Calculated properties

Formula	Space group	Functional	Remark	Energy of mixing from BaO and BaS in the Fm-3m structure [meV/atom]
cubic Ba$_4$S$_3$O	Pm$\bar{3}$m	r2SCAN+D3(BJ)	doubtful: it includes the strain energy of another functional's geometry	146.9